DFT results

HSE gives Ni on C's site in C [Fd-3m] (charge -1, spin 3/2, about Td symmetry, nucleus: Ni with 4 C at 1.77 Å, part of the defect and with the most spin) (remark: transition-metal guests' couplings missed their lab check; much of the isotropic part may be the PAW potential's error; the orbital term is left out, and may be large) an A$_{iso}$(⁶¹Ni) of 33.3 MHz.